Computed values

## free-standing θ-Al2O3(001) slab (C2/m) with 4 cation layers, bare slab, Miller indices for a 11.8 × 2.9 × 5.6 Å cell
r²SCAN+rVV10 results
remark: not checked against measurements; it may have no barrier to the lower form; only metastable
E_rel with respect to the lowest minimum located for this film: 187 meV per cation
absolute vacuum-level difference between the two surfaces: 2.38 eV

## free-standing (001) slab of polar orthorhombic (Pca21) ZrO2 with 4 cation layers, spontaneous polarization along c, (1×2) supercell, 1 O²⁻/53 Å² shifted from the − face to the + face
r²SCAN+rVV10 results
remark: not checked against measurements; it may have no barrier to the lower form; only metastable
E_rel with respect to the lowest minimum located for this film: 157 meV per cation